Simulation summary

formula  space group  functional  formation energy [eV atom⁻¹]
Sr2Ag3ZnAl4  P-4m2  DFT-r2SCAN  -0.26
Cl6 Ru1 Tl1  C2/c  r2SCAN+rVV10  -0.88